First-principles data

optB88-vdW//rev-vdW-DF2 run on HCHO(a) → HCO(a) + H(a) on the Ru(10-15) facet (remark: the same calculation in rev-vdW-DF2 missed its lab check) finished: forward activation barrier from the adsorbed reactant = 0.27 eV, TS energy vs. gas-phase reactant = -1.52 eV
transition-state theory on optB88-vdW//r²SCAN+rVV10 run on bare TiN(100) surface, reaction RuCp2 → C10H9Ru* + H* (by C-H scission, with the H going to the surface's N; RuCp2 = bis(cyclopentadienyl)ruthenium) at a full inhibitor layer of ethanol (bound by EtOH → C2H5O* + ½ H2; 6.7 per nm²), 1.78 nm² supercell, gas pressure 10 Pa (remark: not checked against measurements; from a constrained structure, not a true saddle; with estimated vibrations) finished: base-10 logarithm of the unimolecular rate constant from the adsorbed state in s⁻¹ at 250 °C = -28.9
scalar-relativistic PBE0 run on oxygen–rhodium neutral-atom pair in isolation, lowest state found, referenced to the free atoms (remark: not checked against measurements) finished: pair potential V(r) at r = 0.15 Å = 11749.2 eV, pair potential V(r) at r = 0.2 Å = 6861.7 eV, pair potential V(r) at r = 0.25 Å = 4274.6 eV, pair potential V(r) at r = 0.3 Å = 2782.5 eV, pair potential V(r) at r = 0.35 Å = 1892.1 eV, pair potential V(r) at r = 0.4 Å = 1339.2 eV
r²SCAN-D4//ωB97X-D3(BJ) run on gas-phase ion-pair dissociation e⁻ + SnCl2 → SnCl⁺ + Cl⁻ + e⁻ (remark: not checked against measurements) finished: minimum energy thermochemically required for the reaction at 0 K = 7.64 eV